Computed values

LAK on r²SCAN geometries gives an H atom (of a hydroxyl; nearest O at 0.977 and 1.75 Å; its O has Zn at 1.91 Å (which has 4 O), In at 2.26 Å (4 O)) at interstitial H (charge -1; as a hydroxyl; nearest metals Zn at 2.3 Å, Ga at 2.3 Å, In at 2.6 Å, In at 2.8 Å and In at 2.8 Å) in amorphous InGaZnO4 of low density (4.75 g/cm³) (remark: such values missed their lab check, which had only other elements; a learned potential made the glass; it may ionize in a larger cell; metals trap two of the electrons, and in HSE06 such forms are almost never as stable as charge +1; includes a lasting rearrangement of the glass) a ²H quadrupolar coupling constant (C_Q) of 0.246 MHz and an asymmetry parameter η of the electric field gradient tensor of 0.03. LAK on r²SCAN geometries gives an H atom (neighbours In at 1.75 Å (which has 3 O), In at 2.13 Å (5 O); nearest O at 2.60 and 2.63 Å) at interstitial H (charge -1; as H on metal; nearest metals In at 1.7 Å, In at 2.1 Å, Zn at 2.5 Å, In at 3.2 Å and In at 3.4 Å) in a-InGaZnO (In:Ga:Zn = 2:1:1) (remark: such values missed their lab check, which had only other elements; a learned potential made the glass; usually not the lowest form at this charge; includes a lasting rearrangement of the glass) a ²H quadrupolar coupling constant (C_Q) of 0.066 MHz and an asymmetry parameter η of the electric field gradient tensor of 0.24.